Relaxed structures from a DFT study of the P vacancy at the perfect screw dislocation in InP (F-43m)

They can include metastable forms and reference structures, such as a clean host or a free molecule. Learned potentials proposed many of the starting structures, and made any amorphous part.

The defect in the dipole's cell (In288P287, net moment 1 μB), relaxed in r2SCAN:
575
Lattice="22.1075 -20.4519 2.0873 21.4886 20.4519 -2.0897 0 0 16.707" pbc="T T T"
In 31.325 10.644 -1.019
P 14.4 9.726 -0.809
P 28.905 9.832 -0.8
In 14.393 7.168 -0.713
P 19.255 6.377 -0.551
P 26.505 6.427 -0.615
P 21.651 9.806 -0.572
In 16.808 10.593 -0.642
In 24.062 10.676 -0.615
P 16.804 13.15 -0.604
In 26.462 14.107 -0.635
In 21.663 7.249 -0.531
P 24.051 13.235 -0.535
In 19.208 14.025 -0.505
P 19.182 16.578 -0.332
In 21.579 17.465 -0.312
P 39.942 -0.479 0.047
In 42.332 0.417 0.04
P 21.47 20.01 -0.01
In 34.826 0.348 0.109
In 6.008 0.497 0.114
In 31.774 0.458 0.197
P 26.794 -3.774 0.395
In 14.701 -3.072 0.41
P 5.912 3.037 0.419
In 29.205 -2.881 0.525
In 37.418 3.766 0.477
P 12.349 -4.043 0.74
P 35.009 2.9 0.682
In 8.323 3.848 0.678
P 31.637 -7.2 0.842
In 12.287 -6.561 0.823
P 8.329 6.417 0.778
In 32.563 7.229 0.922
P 10.75 9.782 1.005
P 32.554 9.792 1.034
In 10.747 7.214 1.122
P 9.839 -7.248 1.189
In 34.029 -6.33 1.198
In 30.152 3.895 1.23
P 30.138 6.443 1.222
In 13.17 10.603 1.229
P 33.977 -3.699 1.252
In 27.699 10.695 1.318
P 13.232 2.891 1.373
P 15.619 6.339 1.409
P 27.697 13.26 1.417
P 11.147 -0.61 1.522
In 18.029 7.204 1.521
In 25.289 7.279 1.476
P 18.021 9.762 1.462
P 25.283 9.838 1.461
In 20.43 10.633 1.519
In 15.582 14.01 1.467
In 36.435 -2.996 1.642
In 7.337 -2.877 1.571
P 27.761 3.017 1.601
In 15.63 3.78 1.574
P 22.88 6.408 1.563
P 20.416 13.19 1.582
In 22.823 14.064 1.573
P 4.939 -3.785 1.652
P 20.502 2.969 1.724
In 22.902 3.852 1.709
P 22.785 16.618 1.758
In 27.817 0.463 1.915
P 25.425 -0.408 2.029
In 13.459 0.383 2
In 20.606 0.424 2.044
P 18.212 -0.462 2.102
P 36.263 -0.465 2.084
In 38.694 0.402 2.137
In 2.364 0.453 2.094
P 7.226 -0.356 2.18
P 20.791 -17.486 2.417
In 23.195 -16.602 2.42
P 23.121 -3.827 2.378
In 18.288 -3.012 2.377
In 25.524 -2.945 2.428
P 15.888 -3.889 2.523
P 38.652 2.939 2.531
In 4.711 3.874 2.524
P 23.177 -14.046 2.568
In 18.332 -13.253 2.616
In 25.585 -13.176 2.643
In 20.741 -9.819 2.614
P 20.738 -7.259 2.554
In 23.145 -6.383 2.559
P 15.921 -14.121 2.727
P 18.333 -10.692 2.672
P 25.59 -10.614 2.667
P 28.009 -7.177 2.713
In 15.897 -6.445 2.665
P 30.471 -3.76 2.703
In 11.036 -3.017 2.7
In 27.998 -9.739 2.807
P 9.55 3.123 2.839
In 33.817 3.809 2.846
In 13.489 -9.854 2.891
P 13.492 -7.299 2.925
In 30.431 -6.336 2.9
P 33.783 6.369 2.973
In 9.476 0.587 3.093
In 31.333 10.67 3.158
P 35.28 -7.284 3.269
In 8.627 -6.329 3.322
P 31.363 3.149 3.347
P 11.984 6.346 3.262
In 28.919 7.272 3.348
In 31.234 0.633 3.418
In 11.988 3.774 3.386
P 14.381 9.766 3.364
P 28.915 9.835 3.379
P 8.661 -3.755 3.522
In 32.839 -2.998 3.484
In 14.394 7.201 3.462
In 16.798 10.608 3.534
In 26.458 14.096 3.536
P 19.246 6.359 3.627
P 26.506 6.431 3.556
In 21.654 7.237 3.645
P 21.648 9.795 3.605
In 24.057 10.668 3.562
P 16.786 13.167 3.57
P 24.048 13.226 3.641
P 37.672 -3.887 3.703
P 16.857 2.921 3.711
In 26.526 3.876 3.678
In 19.196 14.035 3.675
In 3.697 -2.95 3.789
P 24.126 3.004 3.808
In 19.266 3.802 3.786
In 40.073 -3.012 3.852
P 19.159 16.591 3.851
In 21.561 17.472 3.874
P 21.833 -0.438 4.136
P 28.993 -0.387 4.071
In 16.901 0.384 4.127
In 24.217 0.458 4.097
P 14.461 -0.485 4.246
P 39.989 -0.465 4.159
P 3.519 -0.416 4.176
In 42.381 0.419 4.192
P 21.448 20.017 4.196
In 35.288 0.404 4.311
In 5.894 0.453 4.256
In 21.903 -2.984 4.444
P 24.416 -17.452 4.488
In 19.572 -16.643 4.534
P 19.505 -3.869 4.473
In 19.526 -6.423 4.639
P 26.743 -3.789 4.57
In 14.635 -3.03 4.585
P 5.936 3.016 4.598
P 19.554 -14.085 4.688
P 26.799 -14.022 4.738
In 21.961 -13.21 4.664
P 21.957 -10.651 4.705
In 24.367 -9.78 4.743
P 17.121 -7.295 4.738
P 24.361 -7.22 4.669
In 29.149 -2.913 4.67
In 37.431 3.79 4.672
In 17.124 -9.851 4.774
In 26.77 -6.348 4.768
P 32.987 -0.629 4.753
In 14.716 -13.269 4.851
In 29.207 -13.173 4.921
P 14.718 -10.716 4.936
P 29.208 -10.617 4.911
P 12.194 -3.774 4.889
P 35.029 2.913 4.872
In 8.321 3.96 4.9
P 31.639 -7.256 5.027
In 12.232 -6.368 4.991
P 8.313 6.493 4.97
In 31.63 -9.815 5.144
In 32.551 7.228 5.106
P 10.752 9.782 5.188
P 32.548 9.791 5.208
In 10.753 7.221 5.299
P 9.834 -7.214 5.369
In 34.084 -6.56 5.383
P 34.149 -4.041 5.435
P 30.13 6.427 5.421
In 13.173 10.587 5.45
In 30.111 3.868 5.526
In 27.689 10.691 5.489
P 13.215 2.829 5.586
P 15.609 6.318 5.58
P 18.016 9.759 5.633
P 25.279 9.828 5.636
P 27.68 13.249 5.595
In 7.358 -2.922 5.724
P 22.878 6.402 5.738
In 18.021 7.196 5.698
In 25.286 7.269 5.654
In 20.427 10.632 5.694
In 15.58 13.992 5.667
In 22.826 14.068 5.748
P 4.945 -3.802 5.825
In 36.496 -3.068 5.824
P 27.711 3.032 5.788
In 15.617 3.751 5.762
P 20.416 13.192 5.754
P 20.504 2.966 5.896
In 22.905 3.848 5.884
P 22.792 16.625 5.931
In 9.45 0.549 6.048
In 27.777 0.495 6.128
P 18.206 -0.477 6.196
P 25.39 -0.404 6.223
In 20.592 0.418 6.177
P 36.557 -0.539 6.268
P 7.107 -0.415 6.312
In 38.889 0.399 6.321
In 2.356 0.451 6.315
In 13.36 0.346 6.435
In 18.272 -3.021 6.535
P 20.801 -17.487 6.592
In 23.201 -16.607 6.593
P 23.109 -3.83 6.564
In 25.507 -2.942 6.615
P 23.181 -14.051 6.743
P 20.733 -7.259 6.739
In 23.139 -6.386 6.741
P 15.875 -3.905 6.655
P 38.683 2.93 6.701
In 4.707 3.871 6.678
In 18.339 -13.243 6.796
In 25.587 -13.18 6.822
P 25.581 -10.624 6.844
In 20.741 -9.816 6.796
In 15.892 -6.459 6.824
P 30.408 -3.817 6.835
P 15.93 -14.105 6.918
P 18.333 -10.685 6.857
P 27.985 -7.215 6.882
In 13.482 -9.857 7.029
In 27.993 -9.772 6.979
P 13.479 -7.3 7.022
P 32.943 -0.633 7.005
P 9.538 2.986 6.97
In 33.736 3.78 7.05
In 30.4 -6.375 7.058
In 11.042 -3.126 7.133
P 33.769 6.35 7.147
In 31.324 10.649 7.34
In 32.84 -3.155 7.411
P 11.969 6.339 7.437
P 35.279 -7.312 7.533
In 8.607 -6.351 7.513
In 11.939 3.773 7.54
In 28.899 7.294 7.524
P 14.398 9.721 7.548
P 11.152 -0.609 7.613
P 31.333 2.982 7.561
In 14.392 7.165 7.642
P 28.901 9.845 7.554
P 8.612 -3.792 7.735
P 26.497 6.429 7.739
In 16.804 10.595 7.716
In 24.064 10.672 7.739
In 26.463 14.101 7.718
P 19.259 6.374 7.804
In 21.668 7.243 7.825
P 21.653 9.801 7.781
P 16.796 13.153 7.759
P 24.051 13.231 7.818
P 37.666 -3.909 7.932
P 16.893 2.934 7.894
In 26.511 3.875 7.892
In 19.201 14.028 7.854
In 3.707 -2.939 7.96
P 24.109 3.001 7.994
In 19.293 3.82 7.965
P 19.166 16.581 8.035
In 40.058 -3.019 8.053
In 21.564 17.465 8.051
P 28.894 -0.429 8.249
In 35.128 0.325 8.234
P 21.763 -0.438 8.316
In 17.116 0.406 8.304
In 24.152 0.453 8.274
P 14.78 -0.529 8.4
P 39.971 -0.481 8.429
P 3.595 -0.402 8.367
In 42.353 0.414 8.415
P 21.445 20.007 8.385
In 6 0.494 8.475
In 31.231 0.553 8.513
P 19.475 -3.865 8.648
In 21.876 -2.984 8.62
P 24.411 -17.451 8.671
In 19.589 -16.633 8.711
P 26.731 -3.812 8.74
In 21.967 -13.211 8.839
P 24.355 -7.231 8.847
In 19.507 -6.421 8.818
In 14.704 -3.071 8.765
In 29.137 -2.936 8.832
P 5.909 3.034 8.777
In 37.401 3.747 8.822
P 19.561 -14.081 8.864
P 26.801 -14.023 8.917
P 21.957 -10.655 8.882
In 24.365 -9.787 8.922
P 17.099 -7.288 8.919
In 26.763 -6.364 8.94
In 14.696 -13.256 9.031
In 17.106 -9.848 8.955
P 35.002 2.829 9.005
In 8.32 3.845 9.034
In 29.203 -13.155 9.132
P 14.689 -10.691 9.113
P 29.21 -10.602 9.102
P 12.351 -4.042 9.095
P 8.326 6.412 9.136
P 31.627 -7.238 9.198
In 12.288 -6.56 9.178
In 31.637 -9.801 9.324
In 32.559 7.229 9.285
P 10.748 9.775 9.366
P 32.554 9.793 9.39
P 9.84 -7.244 9.543
In 10.744 7.21 9.48
In 34.027 -6.4 9.563
P 34.009 -3.825 9.617
In 30.136 3.95 9.647
P 30.122 6.486 9.593
In 13.172 10.587 9.596
P 13.233 2.891 9.729
In 27.7 10.693 9.68
P 15.619 6.338 9.766
In 25.294 7.275 9.841
P 18.022 9.76 9.816
P 25.285 9.835 9.817
P 27.699 13.258 9.772
In 15.572 14.018 9.832
In 7.337 -2.878 9.925
P 11.151 -0.609 9.876
In 15.632 3.779 9.929
P 22.885 6.402 9.922
In 18.03 7.202 9.875
In 20.431 10.631 9.872
P 20.416 13.188 9.935
In 22.823 14.061 9.926
P 4.94 -3.79 10.006
In 36.423 -3.022 9.999
P 27.747 3.017 9.96
P 20.509 2.965 10.087
In 22.912 3.845 10.08
P 22.784 16.614 10.112
In 27.692 0.456 10.303
P 36.206 -0.498 10.425
P 25.324 -0.421 10.4
In 13.463 0.383 10.355
In 20.617 0.422 10.422
P 18.22 -0.463 10.466
P 7.227 -0.357 10.535
In 2.343 0.449 10.468
In 38.637 0.374 10.499
P 23.096 -3.84 10.733
In 18.29 -3.013 10.737
P 20.798 -17.488 10.777
In 23.198 -16.603 10.777
In 25.495 -2.955 10.78
P 23.176 -14.048 10.924
P 20.726 -7.268 10.91
In 23.131 -6.392 10.914
P 15.89 -3.89 10.88
P 38.632 2.919 10.878
In 4.707 3.873 10.882
In 18.325 -13.262 10.969
In 25.584 -13.182 10.999
P 18.326 -10.701 11.026
P 25.583 -10.622 11.022
In 20.734 -9.827 10.969
In 15.898 -6.446 11.022
P 30.438 -3.784 10.991
P 15.916 -14.138 11.077
P 27.994 -7.194 11.061
In 11.038 -3.016 11.054
In 13.489 -9.854 11.248
In 27.99 -9.75 11.159
In 30.411 -6.34 11.232
P 9.55 3.123 11.194
In 33.786 3.764 11.202
P 13.493 -7.299 11.281
P 33.787 6.337 11.315
In 31.343 0.521 11.396
In 9.478 0.587 11.445
In 31.334 10.671 11.515
P 35.281 -7.308 11.642
P 11.985 6.347 11.619
In 8.628 -6.329 11.677
In 32.812 -2.936 11.701
P 31.361 3.072 11.685
In 11.988 3.775 11.742
In 28.923 7.277 11.735
P 14.383 9.763 11.73
P 28.916 9.84 11.746
In 14.395 7.199 11.821
P 8.664 -3.755 11.875
P 26.512 6.429 11.923
In 16.799 10.608 11.888
In 24.059 10.666 11.917
P 16.788 13.167 11.925
In 26.461 14.094 11.89
P 19.248 6.358 11.981
In 21.656 7.236 12
P 21.65 9.794 11.958
P 24.051 13.223 11.992
In 19.197 14.036 12.027
P 37.645 -3.878 12.086
In 3.697 -2.954 12.142
P 16.859 2.921 12.066
In 19.269 3.8 12.144
In 26.549 3.87 12.05
In 40.043 -3.009 12.217
P 24.144 3.002 12.181
P 19.156 16.592 12.202
In 21.558 17.471 12.225
P 29.042 -0.335 12.351
P 3.521 -0.42 12.534
P 21.855 -0.434 12.522
In 16.905 0.384 12.487
In 24.249 0.458 12.516
P 21.434 20.016 12.541
P 14.464 -0.484 12.602
P 39.877 -0.469 12.57
In 42.294 0.409 12.574
In 5.894 0.454 12.611
In 35.019 0.273 12.668
P 24.412 -17.454 12.849
P 19.51 -3.868 12.833
In 21.909 -2.982 12.81
In 19.551 -16.654 12.884
P 26.744 -3.784 12.911
In 14.637 -3.03 12.941
In 29.134 -2.846 12.921
P 19.546 -14.095 13.041
In 21.954 -13.215 13.018
P 24.361 -7.22 13.021
In 19.526 -6.423 12.998
P 32.753 -0.773 13.015
P 5.937 3.017 12.954
In 37.387 3.75 13.014
P 26.797 -14.022 13.094
P 21.954 -10.655 13.06
In 17.122 -9.856 13.13
In 24.364 -9.78 13.097
P 17.122 -7.299 13.094
In 26.769 -6.34 13.11
In 14.712 -13.283 13.202
P 12.196 -3.773 13.244
P 34.998 2.843 13.213
In 29.206 -13.17 13.277
P 14.718 -10.727 13.29
P 29.208 -10.613 13.265
In 12.233 -6.367 13.347
In 8.321 3.964 13.254
P 8.315 6.498 13.324
P 31.635 -7.239 13.371
In 32.558 7.217 13.446
In 31.627 -9.8 13.496
P 10.751 9.796 13.54
P 32.552 9.782 13.557
P 9.835 -7.213 13.725
In 34.081 -6.542 13.739
P 34.134 -4.011 13.713
In 10.753 7.231 13.652
P 30.153 6.384 13.784
In 13.17 10.604 13.808
P 13.214 2.829 13.939
In 30.179 3.806 13.851
P 15.611 6.317 13.936
In 27.688 10.694 13.851
In 18.021 7.196 14.049
In 25.287 7.27 14.012
P 18.019 9.757 13.984
P 25.279 9.829 13.993
In 20.429 10.632 14.044
P 27.68 13.251 13.953
In 15.583 13.999 14.017
In 7.362 -2.922 14.075
In 15.615 3.751 14.114
P 22.878 6.406 14.095
P 20.422 13.191 14.103
In 22.83 14.068 14.098
P 4.95 -3.803 14.175
In 36.452 -3.036 14.207
P 27.763 3.026 14.156
In 22.91 3.852 14.241
P 20.507 2.967 14.254
P 22.8 16.624 14.276
In 9.454 0.551 14.398
In 20.598 0.42 14.547
In 27.977 0.492 14.503
P 18.211 -0.475 14.557
P 25.533 -0.378 14.617
P 36.271 -0.523 14.741
P 7.113 -0.416 14.662
In 38.671 0.367 14.729
In 2.345 0.453 14.662
In 13.356 0.346 14.787
P 20.779 -17.493 14.947
In 23.184 -16.613 14.948
P 23.141 -3.816 14.924
In 18.276 -3.02 14.893
P 15.878 -3.904 15.01
In 25.547 -2.921 14.971
In 4.705 3.876 15.03
P 23.177 -14.053 15.098
In 18.326 -13.257 15.149
P 20.743 -7.255 15.095
In 23.152 -6.375 15.097
P 38.644 2.918 15.056
In 25.584 -13.175 15.176
P 18.333 -10.694 15.211
P 25.586 -10.615 15.197
In 20.741 -9.816 15.15
P 27.996 -7.189 15.23
In 15.894 -6.459 15.179
P 30.37 -3.757 15.162
P 15.92 -14.133 15.267
In 28 -9.755 15.331
P 9.54 2.987 15.322
In 13.484 -9.86 15.381
P 13.481 -7.302 15.375
In 30.413 -6.343 15.403
In 33.769 3.797 15.378
In 11.041 -3.126 15.486
P 33.781 6.361 15.494
In 32.801 -3.204 15.662
P 11.97 6.342 15.788
P 35.275 -7.288 15.891
In 8.606 -6.351 15.868
P 31.415 2.884 15.904
In 11.939 3.775 15.892
In 28.915 7.277 15.867
P 11.149 -0.61 15.966
P 8.612 -3.792 16.089
P 16.889 2.935 16.245
In 26.526 3.871 16.229
P 37.661 -3.901 16.284
In 3.714 -2.938 16.308
P 24.123 3.002 16.345
In 19.286 3.825 16.313
In 40.057 -3.02 16.406
In 24.21 0.454 16.626
P 3.606 -0.399 16.703
P 21.807 -0.428 16.671
P 29.265 -0.359 16.663
In 17.106 0.407 16.654
P 14.773 -0.531 16.751
P 24.407 -17.449 17.021
P 19.491 -3.858 17.002
In 21.894 -2.975 16.974
In 19.559 -16.65 17.063
P 19.553 -14.091 17.218
In 21.96 -13.212 17.191
P 21.964 -10.652 17.235
P 24.38 -7.213 17.2
In 19.516 -6.415 17.171
P 26.804 -14.016 17.269
In 17.111 -9.844 17.306
In 24.373 -9.774 17.275
P 17.107 -7.284 17.271
In 26.791 -6.335 17.296
In 14.706 -13.252 17.378
In 29.207 -13.142 17.484
P 14.695 -10.687 17.465
P 29.217 -10.584 17.453
In 31.644 -9.776 17.675
